{"formula": "Na2Ca3B5O8(SO4)2(OH)2Cl", "sg": "C2/c", "case": "La on Ca's site, site 8f at 0.09 0.26 0.6, in the growth that favours it most", "xc": "r2SCAN with HSE06 band edges", "ΔEf(q = +1) with the Fermi energy at the VBM [eV]": -2.53, "ΔEf(q = 0) with the Fermi energy at the VBM [eV]": 3.52, "ΔEf(q = -1) with the Fermi energy at the VBM [eV]": 9.92}
{"formula": "Hf4N", "sg": "Pm-3m", "case": "(111) surface, ending in half a plane of N over 4 Hf", "xc": "r2SCAN", "surface relaxation Δz of the outer N atoms (relative to the slab center, outward positive) [Å]": -1.07}
{"formula": "α-magnesium sulphate", "case": "(110) facet, outermost layer O, subsurface S and 2 O", "xc": "r2SCAN", "γ_surf [J/m^2]": 0.95}
{"formula": "tetragonal scheelite BiVO4", "sg": "I41/a", "case": "Sn on Bi's site", "xc": "r2SCAN with HSE06 band edges", "emission linewidth at room temperature for hole capture by the -1 charge state [eV]": 0.54}